First-principles data

At the LDA on r2SCAN+rVV10 geometries level, a free-standing (001) film of 6 cation layers cut from monoclinic (P21/c) ZrO2 (with 2 HCl taken up on each face per 27 Å² cell) (remark: not checked against measurements; sensitive to the arrangement of H) shows an absolute difference in E_vac between the top and bottom surfaces of 0.01 eV. According to r2SCAN+rVV10, a free-standing (100) film of 6 cation layers cut from antipolar orthorhombic (Pbca) HfO2 (indexed on a 10.0 × 5.2 × 5.0 Å cell, with 1 NH3 taken up on each face per 26 Å² cell) (remark: not checked against measurements; sensitive to the arrangement of H) has an absolute difference in E_vac between the top and bottom surfaces of 0.01 eV and an IP − IP_bare (each from the bulk valence band edge and averaged over both faces) of -2.15 eV. At the r2SCAN on r2SCAN+rVV10 geometries level, an unsupported (001) slab of rutile TiO2 (space group P42/mnm) containing 10 cation layers (2 by 2 cell, each surface having taken up 4 NH3 for every 84 Å²) (remark: not checked against measurements; sensitive to the arrangement of H) shows an absolute difference in E_vac between the top and bottom surfaces of 0.01 eV. At the r2SCAN on r2SCAN+rVV10 geometries level, a substrate-free Hf0.5Zr0.5O2 film 5 cation layers thick, cut parallel to the (-111) plane of the monoclinic P21/c crystal (alternating Hf and Zr planes, 4 H2O adsorbed per 44 Å² cell on each surface) (remark: not checked against measurements; some molecules are loosely bound and turn easily; sensitive to the arrangement of H) shows an absolute difference in E_vac between the top and bottom surfaces of 0.03 eV.